Calculated properties

monoclinic KRb3Pd2O4 (Cm)
functional: r²SCAN+D3(BJ)
remark: doubtful
hole effective mass (harmonic mean over directions): 1.860 m_e

Sr2Nb2O7 (C2/m)
functional: DFT (PBEsol)
remark: doubtful
hole effective mass (harmonic mean over directions): 1.772 m_e

monoclinic Gd3RbK2S6 (C2/m)
functional: hybrid DFT (HSE06)
hole effective mass (harmonic mean over directions): 0.524 m_e
modulus of rigidity (Hill average): 27.72 GPa
Young's modulus (Voigt–Reuss–Hill average): 68.68 GPa
largest on-site spin moment: 7.018 Bohr magnetons
Voigt-Reuss-Hill Poisson ratio ν_VRH: 0.239
longitudinal wave speed c_L in a polycrystal: 4.379 km s⁻¹

monoclinic Mg3HgO4 (C2/m)
functional: DFT (r2SCAN)
hole effective mass (harmonic mean over directions): 1.224 m_e

SrMgBeN2 (I4mm)
functional: DFT (r2SCAN)
hole effective mass (harmonic mean over directions): 0.728 m_e

cubic CdZnSc4O8 (F-43m)
functional: DFT (PBEsol)
hole effective mass (harmonic mean over directions): 0.922 m_e
modulus of rigidity (Hill average): 64.73 GPa
Young's modulus (Voigt–Reuss–Hill average): 170.7 GPa
elastic tensor component C11: 219.6 GPa
elastic tensor component C12: 125.1 GPa

rhombohedral MgInAlO4 (R3m)
functional: DFT-LDA
hole effective mass (harmonic mean over directions): 2.496 m_e

hexagonal CsIrSe2 (P6_3/mmc)
functional: WC
hole effective mass (harmonic mean over directions): 0.733 m_e